Simulation summary

Compound	Symmetry	Case	Functional	Result
InGa₃P₂Sb₂	Pm, No. 6	-	r2SCAN+SOC	density of states within about 0.2 eV of the Fermi energy 0.022 states/eV per atom
La3Al2	Immm	-	SG4	density of states within about 0.2 eV of the Fermi energy 0.818 states/eV per atom; Hill shear modulus 27.33 GPa; polycrystalline Young's modulus (Hill) 69.21 GPa; ν_VRH 0.266; longitudinal sound speed in the polycrystalline material 3.907 km s⁻¹; polycrystalline shear wave velocity 2.205 km s⁻¹
iron(II) sulfide	P4/nmm, No. 129	ε = +2% along [100], all other strain components zero	rVV10	density of states within about 0.2 eV of the Fermi energy 0.544 states/eV per atom; Fermi velocity averaged over the Fermi surface 2.942 10⁵ m/s; total energy per atom referenced to zero strain 2.990 meV atom⁻¹; uniaxial stress (+ tensile, − compressive) 3.006 GPa
MoPt2	Immm	+0.8% biaxial strain in the (100) plane	GGA-PBEsol	density of states within about 0.2 eV of the Fermi energy 0.620 states/eV per atom; Fermi velocity averaged over the Fermi surface 5.271 10⁵ m/s; total energy per atom referenced to zero strain 3.472 meV atom⁻¹; average in-plane stress (tensile positive) 4.612 GPa